Calculated properties

ordered Cd$_{0.5}$Zn$_{0.5}$S (space group #160); r2SCAN with the gap of HSE06, with independent particles; film's extinction coefficient k at 193 nm 1.29; film's refractive index n at 193 nm 3.09
Ti$_{4}$N$_{3}$ (space group #12); linear response in r2SCAN; electron-phonon coupling λ 0.40
(S$_{6}$)(As$_{4}$O$_{6}$) (space group #166), (0001) surface plane; r2SCAN+rVV10; surface energy 0.14 J/m2
Sr$_{2}$PaP$_{3}$ (space group #12); r2SCAN+rVV10; calculated gap's slope with the logarithm of the volume 2.18 eV; gap's slope with pressure -32.2 meV per GPa; calculated least direct gap's slope with the logarithm of the volume 2.31 eV